Simulation summary

Q: What does the study of adsorption in BEEF-vdW (on RPBE's structures) give for the (0001) surface plane of C14 Co3Mo2Si (slab: large)?
A: The BEEF-vdW uncertainty in the adsorption energy of NH3 is 0.17 eV.